bare Ru(0001) versus amorphous SiO2 with 4.1 OH per nm², initial uptake of (2,4-dimethylpentadienyl)(ethylcyclopentadienyl)ruthenium with no inhibitor, precursor at 10 Pa
functional: transition-state theory on optB88-vdW//r²SCAN+rVV10 (no better than guessing on published processes)
remark: r2SCAN+rVV10 missed its lab check on sticking probabilities; first steps on ideal surfaces, not a film's selectivity; one patch of a glass that a learned potential made; the slab has a lower form; this approach missed its lab check on selectivity; uptake on Ru(0001) may be too high; uptake on SiO2 is rough
log10 of the uptake rate ratio of Ru(0001) to SiO2 at 250 °C: 4.3
log10 of the uptake rate ratio of Ru(0001) to SiO2 at 350 °C: 3.4